DFT results

We ran HSE06-D3(BJ)//r2SCAN+rVV10 with a ωB97M-V cluster correction on the reaction Si-H* + SiH2Me2 → Si-SiHMe2* + H2 (ligand exchange on a hydrogen-ended surface) on H-terminated Si(100)-(2×1) with one H per dimer atom (1.18 nm² cell) (remark: not checked against measurements) and found that its activation barrier (from the adsorbed state) is 2.50 eV, its transition-state energy (relative to the separated reactants) is 2.14 eV, its reverse barrier (from the adsorbed products) is 2.38 eV and its overall barrier (largest rise from any state to a later one, desorption included) is 2.50 eV. When the reaction O-Zr(C5H5)(NMe2)2* + H2O2 → O-Zr(C5H5)(NMe2)(OOH)* + HNMe2 (co-reactant's ligand exchange; following O-H* + ZrCp(NMe2)3 → O-Zr(C5H5)(NMe2)2* + HNMe2; the grafted Zr is bonded to one O of the surface) on hydroxylated α-cristobalite SiO₂(101) (single silanols, 4.9 OH/nm²) (1.63 nm² cell) is calculated with RPBE//r2SCAN+rVV10 (remark: r2SCAN+rVV10 missed its lab check on barriers; a barrierless path may exist; a lower path may exist), the activation barrier (from the adsorbed state) is 0.00 eV, the transition-state energy (relative to the separated reactants) is 0.55 eV, the reverse barrier (from the adsorbed products) is 1.04 eV and the overall barrier (largest rise from any state to a later one, desorption included) is 0.55 eV. When the reaction Zn(CH3)2(g) → ZnCH3* + CH3* (dissociative adsorption) at two atoms of one trimer (bare As and bare As) on bare GaAs(111)B-(2×2) (1.66 nm² cell) is calculated with HSE06-D3(BJ)//r2SCAN+rVV10 (remark: r2SCAN+rVV10 missed its lab check on barriers), the activation barrier (from the adsorbed state) is 0.83 eV, the transition-state energy (relative to the separated reactants) is 0.31 eV, the reverse barrier is 1.43 eV and the overall barrier (largest rise from any state to a later one) is 0.83 eV. We ran HSE06-D3(BJ)//r2SCAN+rVV10 with a ωB97M-V cluster correction on the reaction O-H* + TiCl4 → O-TiCl3* + HCl (first ligand exchange) on Si₀.₅Ge₀.₅ (100) with each dimer carrying OH on its Si atom and H on its Ge atom, alternating from one side of the row to the other (1.22 nm² cell) (remark: r2SCAN+rVV10 missed its lab check on barriers; one random arrangement of the alloy) and found that its activation barrier (from the adsorbed state) is 0.71 eV, its transition-state energy (relative to the separated reactants) is -0.31 eV, its reverse barrier (from the adsorbed products) is 0.58 eV and its overall barrier (largest rise from any state to a later one, desorption included) is 0.71 eV.